r2SCAN run on Nb4V2Mo3 (P-3m1, No. 164), (10-10) surface, thickness t = 15.5 Å finished: mean NN distance = 2.627 angstrom, film thickness t from the outermost nuclear positions = 14.12 angstrom, shortest interatomic distance = 2.449 angstrom
PBEsol run on La2Rh4ZnGa3 (P-4m2, No. 115), Al-for-Zn substitution, 1/4 substitution finished: DOS within ~0.4 eV of EF = 0.512 states/eV per atom
HSE06 run on GaAl6Sb7 (R3m, No. 160), neutral antisite Ga on the Sb sublattice (site 2 of 7), pure-element reservoirs, 42-atom supercell (remark: doubtful: it includes the strain energy of another functional's geometry) finished: defect formation energy = 2.62 eV
r2SCAN run on Pt2Pd2Ni5 (C2/m, No. 12) finished: DOS within ~0.2 eV of EF = 1.125 states/eV per atom, spin polarisation in the vicinity of the Fermi level = -73.70 %, highest spin magnetic moment among all atomic sites = 0.915 Bohr magnetons
r²SCAN+D3(BJ)-ATM run on Ta2W2S7Te (P1, No. 1), neutral Ta-site vacancy (6-fold site), 24-atom supercell finished: DOS within ~0.4 eV of EF = 0.385 states/eV per atom
r2SCAN run on Ba4SrB3N6 (Im-3m, No. 229) finished: length of lattice vector a = 8.004 angstrom
HSE06 run on Ag3BiSe4 (P-43m) finished: computed E_gap = 0.00 eV
r²SCAN+D3(BJ)+SOC run on L12 ZrRh3, Na-for-Zr substitution, 1/8 substitution (remark: doubtful) finished: energy of substitution = 4.48 eV